Formula & System & Theory & Remark & Result \\
\hline
clean TiN(100) & reaction MoCl5 → MoCl4* + Cl* at a full inhibitor layer of phenylphosphonic acid (bound by PhPO3H2 → PC6H6O3* + ½ H2; 4.5 per nm²), less one molecule per cell,, at a gas pressure of 10 Pa, in a 1.78 nm² simulation cell & transition-state theory on rev-vdW-DF2//r2SCAN+rVV10 & not checked against measurements; a product has no bond to the surface, and might desorb; each molecule is taken to wait as the bound ion; from a constrained structure, not a true saddle; the top may be a constrained point on the way into the layer; with estimated vibrations & log10 of the reverse rate constant in s⁻¹ at 400 °C 6.5 \\
dried amorphous SiO2, with strained, exposed Si and 1.4 free OH per nm² & reaction [C2H6N]* + Ru(tmm)(CO)3 → [C2H6N]Ru(tmm)(CO)2* + CO (Ru(tmm)(CO)3 = tricarbonyl(trimethylenemethane)ruthenium) at a full inhibitor layer of (dimethylamino)trimethylsilane (bound by SiMe3(NMe2) → SiC3H9* + C2H6N*; 0.7 per nm²), 1.45 nm² cell, gas at 10 Pa & transition-state theory on r2SCAN+rVV10 & not checked against measurements; an unconfirmed saddle; one patch of a glass that a learned potential made; the slab has a lower form; with estimated vibrations & log₁₀ of the Arrhenius prefactor for the surface reaction starting from the adsorbed state, in s⁻¹, at 250 °C 12.7; log10 of the forward rate constant from the adsorbed state (s⁻¹) at 250 °C -9.0 \\
W (110), bare & Si2Cl6 adsorbed on a full inhibitor layer of butanethiol (bound by BuSH → C4H9S* + ½ H2; 6.1 per nm²), less one molecule per cell,, slab cell with a surface area of 1.48 nm² & r2SCAN+rVV10 & not checked against measurements; the reference layer relaxed to a lower form & molecular adsorption energy (negative if bound) -0.56 eV \\
a-HfO2 with a surface OH coverage of 6.7 per nm² & reaction O-H* + Hf(OtBu)4 → O-Hf(OtBu)3* + tBuOH (Hf(OtBu)4 = tetrakis(tert-butoxo)hafnium) at a full inhibitor layer of (dimethylamino)trimethylsilane (bound by SiMe3(NMe2) + H* → SiC3H9* + C2H7N; 2.5 per nm²), slab cell with a surface area of 1.19 nm² & optB88-vdW//r2SCAN+rVV10 & not checked against measurements; a surface atom is drawn up, over an unknown barrier; an unconfirmed saddle; one patch of a glass that a learned potential made; the top may be a constrained point on the way into the layer & energy of the transition state with respect to the separated reactants 0.02 eV \\
Ru (0001), bare & full inhibitor layer of benzenethiol (bound by PhSH → C6H5S* + ½ H2), 1.57 nm² surface unit cell, packing density 1.9 molecules/nm² & r2SCAN+rVV10 & - & diameter of the largest hole left once the weakest-bound molecule is removed 7.2 Å; fraction of surface area covered by the molecules' vdW spheres 0.79; largest opening diameter 2.1 Å; mean top-atom height of the adsorbed molecules above the surface 2.6 Å \\
Cu (100), bare & reaction MoCl5 → MoCl4* + Cl* at a full inhibitor layer of (dimethylamino)trimethylsilane (bound by SiMe3(NMe2) → SiC5H14N* + ½ H2; 2.0 per nm²), less one molecule per cell,, slab cell with a surface area of 1.01 nm² & r2SCAN+rVV10 & - & Bader partial charge on the reacting Cu atom in the transition-state structure 0.17 e; Bader partial charge on the reacting Mo atom in the transition-state structure 1.47 e; Bader partial charge on the reacting Cl atom in the transition-state structure -0.59 e \\
(2×1)-O/Mo(110) with 1/2 ML of O at 3-fold sites & reaction Ru(tmm)(CO)3 → RuC6H6O2* + CO* (Ru(tmm)(CO)3 = tricarbonyl(trimethylenemethane)ruthenium) at a full inhibitor layer of aniline (bound by aniline → C6H6N* + ½ H2; 3.9 per nm²), less one molecule per cell,, slab cell with a surface area of 1.82 nm² & r2SCAN+rVV10 & not checked against measurements & reaction energy to the adsorbed products, relative to the separated reactants 0.31 eV \\